First-principles data

## Al1 In5 Sb6 [P31m]
PBEsol results
cell volume per atom: 33.7 A^3/atom

## Br1 Cl1 Ga2 Te2 [P1], Cm configuration
r²SCAN+D4 results
cell volume per atom: 32.3 A^3/atom